{"formula": "SnGaSiN3", "sg": "Cc", "xc": "MS2", "remark": "doubtful: it includes the strain energy of another functional's geometry", "E_form [eV per atom]": -0.34}
{"formula": "ordered Zr₀.₅Ti₀.₅S₃", "sg": "P-1, no. 2", "xc": "HSE06+D3(BJ)", "E_form [eV per atom]": -1.41}